Computed values

TiSnS₄ (#164), S-site Br (next to 3 Ti), -1.2% biaxial strain in the (0001) plane, 1/16 doping by DFT-PBE (remark: doubtful) => net spin magnetisation per cell 0.000 μB, maximum local spin moment 0.000 μB
Fe₂O₃ (0001) surface (#167), 8.8-Å-thick slab by DFT-PBEsol => average distance from each atom to its closest neighbor 1.835 Å, film thickness measured between the outermost atomic centers 7.495 Å, minimum interatomic distance 1.799 Å
Sb₂ScFeO₆ (#160) by SevenNet-0 (machine-learned potential) (remark: not the ground state) => volume per atom 14.5 Å^3/atom
NaScAg2P2 (P-62m) by DFT-PBE => mass density 5.186 g/cm³, average distance from each atom to its closest neighbor 2.667 Å, unit cell dimension a 6.784 Å, c-axis length 8.328 Å, average distance between P and its 9 nearest neighbours 2.788 Å
TaIrTe₄ (#31), two-dimensional (2D) nanosheet, 2-layer by PBE+D3(BJ) => energy of cleavage 0.62 J/m2
Ga₂SbP (#115) by DFT-PBE (remark: doubtful: it includes the strain energy of another functional's geometry) => E_mix (ref. GaSb and GaP, both F4̄3m) 66.03 meV per atom
Mo2STe3 (P3m1), neutral S vacancy, 24-atom cell, from the pure elements by DFT (LDA) (remark: doubtful: it includes the strain energy of another functional's geometry) => formation energy 3.94 eV
Pb₆SnSe₇ (#139), neutral Pb self-interstitial, 28-atom simulation cell, with respect to the elemental phases by DFT-r2SCAN (remark: doubtful: it includes the strain energy of another functional's geometry) => formation energy 2.32 eV
Co₂Ni₃Al₅ (#65) by DFT-PBEsol => unit cell dimension a 4.041 Å, b-axis lattice constant 20.23 Å, c-axis length 2.823 Å
Sc₆AlInN₈ (#6) by DFT-PBE => mass density 4.779 g/cm³, average distance from each atom to its closest neighbor 2.215 Å, unit cell dimension a 5.496 Å, b-axis lattice constant 3.186 Å, c-axis length 10.54 Å, conventional unit-cell parameter β 99.59 deg
BaLi₂GeS₄ (#121), neutral missing Ba atom, 32-atom simulation cell by DFT-PBE => net spin magnetisation per cell 1.915 μB, maximum local spin moment 0.116 μB
Ru₂PSb (#31) by r²SCAN+SOC (remark: doubtful: it includes the strain energy of another functional's geometry) => E_f -0.28 eV per atom
Cd₅SSe₄ (100) surface (#44), 8.7-Å-thick slab by PBE+D3(BJ) => ionisation energy 5.69 eV
YAl₂N₃ (101̄0) surface (#164), 8.1-Å-thick slab by DFT-r2SCAN => calculated energy band gap 0.00 eV
Ti₂Ge₂SeS (#99), neutral H in an interstitial position, 24-atom simulation cell, with respect to the elemental phases by PET-OMat-S+D3(BJ) (machine-learned potential) => formation energy 1.03 eV
BiInO₃ (#155), neutral missing In atom, 30-atom simulation cell, with respect to the elemental phases by DFT-PBEsol (remark: doubtful) => formation energy 4.79 eV
In₂Al₃Sb₅ (112̄0) surface (#160), 4.5-Å-thick slab by DFT (LDA) (remark: doubtful: it includes the strain energy of another functional's geometry) => γ_surf 0.52 J/m2
FeAl (Pm-3m), (110) surface, 10.1 Å film by DFT-PBE => magnetic moment per atom 0.64 μ_B/atom
zinc-blende SiGe (110) surface (#216), H-terminated 4.0 Å slab by HSE06@PBE => ionisation energy 5.42 eV
CdHgZnTe₃ (100) surface (#44), 6.7-Å-thick slab by PET-OMAD-S+D3(BJ) (machine-learned potential) => γ_surf 0.48 J/m2
HfZrO₄ (#115), neutral missing Hf atom, referenced to the elemental phases, 48 atoms per supercell, biaxial ε∥ = +2.4% in (001) by DFT (LDA) => formation energy 16.94 eV
Ta2NbP3 (P-62m) by DFT-PBEsol => E_f -1.05 eV per atom
SnSiC₂ (112̄0) surface (#156), 6.7-Å-thick slab by DFT-PBE => ionisation energy 5.05 eV
Ti₅V₃Si₈ (#65), neutral missing Ti atom (site 1 of 3), 32-atom simulation cell, with respect to the elemental phases by DFT-r2SCAN => formation energy 1.57 eV